Computed values

Formula, Symmetry, System, Theory, Remark, Result
PtPdTe₂, Pmmm, +1.5% uniaxial strain along [001], DFT (PBE), -, "density of states within about 0.2 eV of the Fermi level 0.220 states/eV per atom; mean Fermi velocity 4.656 10⁵ m/s; energy relative to the unstrained cell 1.363 meV/atom; uniaxial stress, positive in tension 0.923 GPa"
tetragonal CsO2, I4/mmm, at 6 GPa, DFT (PBEsol), -, density of states within about 0.2 eV of the Fermi level 1.943 states/eV per atom; mean Fermi velocity 1.215 10⁵ m/s
Pd₂LuSi₂, I4/mmm, -, SCAN, -, density of states within about 0.2 eV of the Fermi level 0.484 states/eV per atom
Sc₂RhLi, Fm3̄m, -, WC, -, density of states within about 0.2 eV of the Fermi level 0.634 states/eV per atom; mean Fermi velocity 3.986 10⁵ m/s
cubic RuSrO₃, Pm3̄m, at 7.5 GPa, LAK, doubtful, density of states within about 0.2 eV of the Fermi level 0.214 states/eV per atom
LiBSTe, Pmm2, -, DFT (PBEsol), -, density of states within about 0.2 eV of the Fermi level 0.169 states/eV per atom; mean Fermi velocity 9.633 10⁵ m/s
GaBiAsSb, R3m, -, DFT (PBE), -, density of states within about 0.2 eV of the Fermi level 0.575 states/eV per atom
FeAgLiTe₂, C2/m, at 6 GPa, DFT (PBEsol), not the ground state, density of states within about 0.2 eV of the Fermi level 0.892 states/eV per atom; spin polarisation near the Fermi level -63.83 %; largest spin moment on one atom 2.687 μB
Fe4Co3Mn, Im-3m, -, DFT-LDA, -, density of states within about 0.2 eV of the Fermi level 1.032 states/eV per atom; spin polarisation near the Fermi level 0.47 %; largest spin moment on one atom 2.426 μB
MoWN₂, Pmm2, -, r2SCAN meta-GGA, -, density of states within about 0.2 eV of the Fermi level 0.520 states/eV per atom; mean Fermi velocity 5.532 10⁵ m/s
Co₂ThH₂, P6/mmm, -, r2SCAN meta-GGA, -, density of states within about 0.2 eV of the Fermi level 0.636 states/eV per atom
YAuO₂, P4mm, -, DFT-LDA, doubtful, density of states within about 0.2 eV of the Fermi level 0.365 states/eV per atom